{"formula": "RhAl", "sg": "Pm-3m", "case": "dissolved Mn, rich limits set by the pure elements or spontaneous vacancies, ignoring other compounds", "xc": "r2SCAN", "remark": "this method missed its lab check", "equilibrium activation energy of diffusion by Al vacancies, from its most stable site (Rh-rich) [eV]": 2.68, "equilibrium activation energy of diffusion by Al vacancies, from its most stable site (Al-rich) [eV]": 5.09}